DFT results

Calculations on LiSmCu2P2 (P-3m1) with r²SCAN yield a shear modulus G of 61.9 GPa, a modulus of elasticity in tension of 153 GPa, a Poisson's ratio ν of 0.24, a density of 6.24 g/cc, a B of 94.6 GPa and a universal elastic anisotropy index of 1.4. With r2SCAN+rVV10, we obtain for C11H7Co2N3O7 (P-1) a shear modulus G of 20.6 GPa, a modulus of elasticity in tension of 53.1 GPa, a Poisson's ratio ν of 0.29, a density of 2.31 g/cc, a B of 31.5 GPa and a universal elastic anisotropy index of 3.4. With r²SCAN, we obtain for Sc2PtSi2 (P4/mbm) a shear modulus G of 89.9 GPa, a modulus of elasticity in tension of 223 GPa, a Poisson's ratio ν of 0.24, a density of 6.77 g/cc, a B of 140 GPa and a universal elastic anisotropy index of 0.13. Calculations on AuTeCl7 (P-1) with r2SCAN+rVV10 yield a shear modulus G of 4.4 GPa, a modulus of elasticity in tension of 11.6 GPa, a Poisson's ratio ν of 0.32, a density of 3.80 g/cc, a B of 9.9 GPa and a universal elastic anisotropy index of 4.9.